First-principles data

Crystal & Space group & observed & Functional & Remark & ΔEf [eV per atom] \\
\hline
Pd2Al3 & P63/mmc & - & HSE06 hybrid DFT & - & -0.7 \\
tetragonal Zn₈Sn & I4/mmm & - & optB88-vdW & doubtful: it includes the strain energy of another functional's geometry & 0.1 \\
CuBiS2 & R-3m & CuBiS2 (Pnma): formation enthalpy = -138.2 kJ/mol (298 K, EMF) & PET-OMat-S (machine-learned potential) & - & -0.2 \\
rhombohedral Ti₃VC₃N & R3m & - & PET-MAD-S 1.6 (machine-learned potential) & - & -1.2 \\
tetragonal Ti₂SiPTe₂ & P4̄m2 & - & RPA@r2SCAN & - & -0.7 \\
monoclinic K₂AsGeH & P2₁/m & - & rev-vdW-DF2 & - & -0.3 \\
HfCr3N2 & P4mm & - & r2SCAN meta-GGA & doubtful & -0.9 \\
tetragonal MnBeSe₂ & I4̄2d & - & r2SCAN meta-GGA & not the ground state & -0.9 \\